Simulation summary

When Zr₃Te₂Se (C2/m) is calculated with rev-vdW-DF2, the N(E) within ~0.4 eV of EF is 0.575 states/eV per atom.

When Zn5SeTe4 (I-4) is calculated with DFT-PBEsol, the ΘD (elastic) is 233.0 K.